Mo(110) surface with a 1/2 ML (2×1) oxygen overlayer in threefold sites, Cl atom (in C3H7Cl2Si; bonded to Si; one of 2 alike) of reacted Si(nPr)Cl3 (split into C3H7Cl2Si (on O) and Cl (on Mo)), adsorbate coverage of 0.89 per nm² / RPBE ΔSCF on r2SCAN+rVV10 geometries (remark: its lab check passed, but had no case like this; other products may be lower) / Cl 2p3/2 core-level binding energy relative to EF (calibrated against one experimental peak): 200.10 eV
clean Cu(111) surface, Cl atom (in ClZn; bonded to Zn) of reacted ZnCl2 (split into ClZn (on Cu) and Cl (on Cu)), adsorbate coverage of 1.14 per nm² / PBEsol ΔSCF on r2SCAN+rVV10 geometries (remark: its lab check passed, but had no case like this; other products may be lower; a charge-transfer final state, so the main line may lie higher) / Cl 2p3/2 core-level binding energy relative to EF (calibrated against one experimental peak): 197.75 eV